TaMoS4 (#8) was studied in HSE06 hybrid DFT, where its theoretical direct band gap equals 0.75 eV.
Within HSE06 hybrid DFT, AlTiV2O6 (R3) is found to have a theoretical direct band gap of 1.40 eV.
Within GW (G0W0 from r²SCAN), BiMgO(AsO4) (P-1) is found to have a theoretical direct band gap of 5.89 eV, a Z_VBM of 0.79, a quasi-particle pole strength at the conduction band bottom of 0.83, a theoretical fundamental gap including spin–orbit effects of 5.44 eV and a theoretical spin-orbit-corrected direct band-gap energy of 5.60 eV.
ZnPt(NH3)4(C2O4)2·4H2O (Immm) was studied in HSE06 hybrid DFT, where its theoretical direct band gap equals 4.75 eV, its theoretical fundamental gap including spin–orbit effects equals 4.40 eV and its theoretical spin-orbit-corrected direct band-gap energy equals 4.45 eV.
Gd5Mo2O12 (#1) was studied in HSE06 hybrid DFT, where its theoretical direct band gap equals 1.70 eV.
Rb2Ti(PO4)2 (#147) was studied in HSE06 hybrid DFT, where its theoretical direct band gap equals 4.55 eV and its theoretical fundamental gap including spin–orbit effects equals 4.53 eV.
YInSeS (#160) was studied in HSE06 hybrid DFT, where its theoretical direct band gap equals 2.62 eV and its theoretical fundamental gap including spin–orbit effects equals 1.40 eV.
CuInZrSe3 (P21/m) was studied in HSE06 hybrid DFT, where its theoretical direct band gap equals 0.70 eV and its theoretical fundamental gap including spin–orbit effects equals 0.62 eV.
Within HSE06 hybrid DFT, NiAlTeO6 (P42nm) is found to have a theoretical direct band gap of 2.18 eV and a theoretical fundamental gap including spin–orbit effects of 2.14 eV.
Within HSE06 hybrid DFT, CaHf2TeO8 (#65) is found to have a theoretical direct band gap of 4.40 eV, a theoretical fundamental gap including spin–orbit effects of 4.07 eV and a theoretical spin-orbit-corrected direct band-gap energy of 4.41 eV.
Within HSE06 hybrid DFT, RbSbSeO6 (#149) is found to have a theoretical direct band gap of 4.49 eV, a theoretical fundamental gap including spin–orbit effects of 4.36 eV and a theoretical spin-orbit-corrected direct band-gap energy of 4.48 eV.
Within r²SCAN+U, nickel rhodite (#109) is found to have a theoretical direct band gap of 1.13 eV.
Rb2YPuS4 (P2/m) was studied in r²SCAN+rVV10, where its theoretical direct band gap equals 0.82 eV and its theoretical fundamental gap including spin–orbit effects equals 0.62 eV.
Within HSE06 hybrid DFT, Ba4InSbO8 (#65) is found to have a theoretical direct band gap of 4.30 eV, a theoretical fundamental gap including spin–orbit effects of 4.22 eV and a theoretical spin-orbit-corrected direct band-gap energy of 4.30 eV.
Within HSE06 hybrid DFT, C5H9O4PS (#33) is found to have a theoretical direct band gap of 6.79 eV and a theoretical fundamental gap including spin–orbit effects of 6.76 eV.
Within HSE06 hybrid DFT, NaAgMgF4 (#74) is found to have a theoretical direct band gap of 4.17 eV and a theoretical fundamental gap including spin–orbit effects of 4.08 eV.